[r2SCAN meta-GGA] PdSnS (Pca2₁), neutral Sn-on-Pd antisite, supercell of 24 atoms: calculated gap between filled and empty levels = 0.000 eV
[AM05] AuGaSe₂ (P4₂/m), P replacing Se, 1 out of 16: calculated gap between filled and empty levels = 0.451 eV
[HSE06 hybrid DFT] Sr₃GeN₃ (R-3): calculated gap between filled and empty levels = 0.791 eV
[DD-r2SCANH] ilmenite-type ZnSnO3 (R-3), Y substituting for Sn, 1 in 8: calculated gap between filled and empty levels = 0.000 eV, net spin moment of the cell = 1 μB, largest spin moment on one atom = 0.147 μB
[HSE06 hybrid DFT] β-MoSi₂, Cu replacing Mo, 1 out of 9: calculated gap between filled and empty levels = 0.000 eV
[DSH] AlB2N3 (Pm), neutral B vacancy (site 1 of 4), 48-atom cell: calculated gap between filled and empty levels = 3.066 eV, net spin moment of the cell = 3 μB, largest spin moment on one atom = 0.598 μB
[HSE06 hybrid DFT] Y3In3ZrTe8 (R-3m), As substituting for Te (6-fold site), 6.25% As: calculated gap between filled and empty levels = 0.000 eV
[PBE0] La3FeO6 (Cmc21), N substituting for O (site 3 of 4), 8.33% N: calculated gap between filled and empty levels = 2.735 eV, net spin moment of the cell = 9 μB, largest spin moment on one atom = 3.588 μB